Compound	Symmetry	Case	Functional	Remark	Result
the reactant complex of the gas-phase ligand exchange VOCl3 + Al(N(CH3)2)3 → VO(N(CH3)2)Cl2 + Al(N(CH3)2)2Cl	-	singlet	ωB97X-D3(BJ)	-	aluminum–chlorine distance for the bond that the reaction forms 3.47 Å; Mayer bond order of the Al–Cl bond formed in the reaction 0.00
zinc-blende GaP	F-43m	N on P's site next to a vacancy of P, charge +3, Cs symmetry, local vibrational mode: the 2nd highest of 3	DFT-r2SCAN	-	Δω_harm (¹⁴N → ¹⁵N at the defect N) -14.4 cm-1
the aqueous oxidation of the Ge-Ge bond of Ge(OH)2-Ge on an edge of a ten-atom cage cut from germanium and capped with H, as on a (100) face (a cluster model of germanium) by H2O2	-	3 further explicit waters, etchant at 1 mol/L, one-step oxidation	LC-ωPBE-D3(BJ)/SMD//B3LYP-D4	this method missed its lab check; ωB97M-V's barriers for Ge and SiGe are far above those from measured etch rates	Δ‡G at 25 °C (greatest increase from the reactants or any preceding local minimum) 150.1 kJ/mol; log10 of the Eyring rate constant per bond (s⁻¹) at 25 °C and 1 M etchant -13.5
Ge(100)-(2×1):H with one H on each dimer atom	-	etch step (*Ge)2GeBr2 + Br(g) → (*Ge)GeBr3 + *Ge• (Br• breaking the Ge-Ge back bond; once the site has reacted with 1 HBr), 1.28 nm² cell	RPBE//r2SCAN+rVV10	not checked against measurements; the path was followed in a higher electronic state; without the halogen atom's spin-orbit coupling	energy of reaction, separated reactants to product -1.07 eV
amorphous oxide of Ga and Zn in the atomic ratio 1:2	-	O atom (bonded to 2 Ga and 1 Zn; 2.71 Å from the defect) at an O vacancy holding two H (charge +2; as one H on metal and a hydroxyl; the missing O was bonded to 1 Ga and 3 Zn; nearest metals Ga at 1.7 Å, Zn at 2.1 Å, Zn at 2.3 Å, Zn at 2.9 Å and Ga at 3.4 Å)	DFT-r2SCAN	such values missed their lab check; a learned potential made the glass	¹⁷O quadrupolar coupling constant C_Q 5.41 MHz; asymmetry parameter η of the electric field gradient tensor 0.34
a Si vacancy near the interface of HfO2/SiO2 on Si(110)	-	0.8 Å into the Si from interface 1, the upper (110) face of Si against SiO2, at a site bonded to 1 O + 3 Si	DFT-HSE06	one site in one model; includes a wider rearrangement of the stack; this method missed its lab check	U_eff = E(q+1) + E(q−1) − 2E(q) at q = +1 -0.17 eV
GaAlAs2 (P-4m2) with Te on 6.25% of the As sites (1.4×10²¹ cm⁻³)	-	ordered alloy, periodic array of neutral dopants, at the undoped r2SCAN lattice, no spin-orbit coupling	HSE06 on r2SCAN geometries	this method missed its lab check; the sampled k-points may miss some valleys	increase in the optical gap ΔE_g,opt (undoped host, equal electron density in jellium) 0.457 eV; m*_opt (undoped host + jellium, same electron concentration) 0.354 m₀; unscreened plasma energy E_p of the undoped host with an equal conduction-electron density on a uniform positive background 2.31 eV
gas-phase ion-pair formation e⁻ + CoCp(py) → CoCp⁻ + pyridine⁺ + e⁻	-	py: pyridine	ωB97M-V//ωB97X-D3(BJ)	not checked against measurements; a structure keeps a stray imaginary mode	E_th (thermochemical, 0 K) 9.84 eV
amorphous In-Ga-Zn-O (In:Ga:Zn = 2:3:1)	-	O atom (bonded to 1 In, 2 Ga and 1 Zn; 3.44 Å from the defect) at interstitial H (charge -1; as H on metal; nearest metals Zn at 1.6 Å, Ga at 1.7 Å, Ga at 3.2 Å, Ga at 3.5 Å and Zn at 3.6 Å)	HSE06 on r2SCAN geometries	such values missed their lab check; a learned potential made the glass; usually not the lowest form at this charge	¹⁷O quadrupolar coupling constant C_Q 5.07 MHz
2×1-reconstructed silicon (100) surface with each dimer capped by one OH and one H, every OH at the same end along the row	-	reaction O-H* + O-InMe2* → (O)2InMe* + CH4 (later ligand exchange; following O-H* + InMe3 → O-InMe2* + CH4; the grafted In is bonded to one O and one OH of the surface), 1.18 nm² cell	r2SCAN+rVV10	-	TS bond length of the new H-C bond 1.43 Å; TS bond length of the scissile O-H bond 1.23 Å; TS bond length of the scissile In-C bond 2.36 Å; imaginary wavenumber of the transition state (lower limit) 1319 cm-1
sapphire (alumina)	-	cobalt interstitial defect, charge +2, spin 3/2, about Ci symmetry, nucleus: Al with 6 O at 1.82 to 1.99 Å and 1 Co at 2.25 Å, 2.25 Å from the atom with the most spin, mean of 2 alike	DD-PBE0 on HSE06 geometries	-	²⁷Al quadrupolar coupling constant -2.09 MHz; Voronoi spin population of the atom -0.009 electrons
4H-silicon carbide	-	substitutional sulfur on the silicon site, 4H polytype, charge +2, C3v symmetry, atom: the defect's S, with 4 C as neighbours	DFT-r2SCAN	-	on-site force constant along the stiffest axis (all other atoms fixed) 27.8 eV/Å²; middle eigenvalue of the on-site force-constant matrix with all other atoms held fixed 27.5 eV/Å²; lowest eigenvalue of the single-atom Hessian (all other atoms frozen) 27.4 eV/Å²
amorphous In-Ga-Zn-O (In:Ga:Zn = 1:3:2)	-	Ga atom (bonded to 4 O; 2.80 Å from the defect) at an O vacancy holding two H (charge +2; as one H on metal and a hydroxyl; the missing O was bonded to 2 Ga and 2 Zn; nearest metals Zn at 1.5 Å, Ga at 1.9 Å, Zn at 2.2 Å, Ga at 2.3 Å and Ga at 3.3 Å)	DFT-r2SCAN	such values missed their lab check; a learned potential made the glass; the sign means little, as η is near 1	gallium-71 quadrupolar coupling C_Q 16.9 MHz; asymmetry parameter η of the electric field gradient tensor 0.93
amorphous In-Ga oxide (In:Ga = 1:2)	-	Ga atom (bonded to 4 O at 1.82 to 1.88 Å), defect-free, quenched sample 4	r2SCAN with semicore states	such values missed their lab check; a learned potential made the glass	gallium-71 quadrupolar coupling C_Q 8.5 MHz
vitreous TiO2	-	reaction Ti-O + CH3OH → Ti-OCH3 + H-O of one molecule with one Ti-O bond, at one 1.84 Å bond picked for a low transition state, with the attacked Ti bonded to 6 O, and the leaving O to 2 Ti at an angle of 101° to the bond	rev-vdW-DF2 on r2SCAN+rVV10 geometries	not checked against measurements; a learned potential made the glass; other bonds change too; the search is unsure in glasses with a metal; includes a lasting rearrangement of the glass	energy of the pre-reaction complex relative to the gas-phase molecule and the bare glass 0.16 eV
homogeneous gas reaction in which ZrHCl3 and AlH3 swap ligands to yield ZrH2Cl2 and AlH2Cl	-	-	ωB97M-V//ωB97X-D3(BJ)	not checked against measurements	Δ_rH(298 K) 45.1 kJ/mol; ΔG_r at 1 bar and 100 °C 38.1 kJ/mol; ΔG_r at 1 bar and 200 °C 35.8 kJ/mol; ΔG_r at 1 bar and 300 °C 33.4 kJ/mol; ΔG_r at 1 bar and 400 °C 31.0 kJ/mol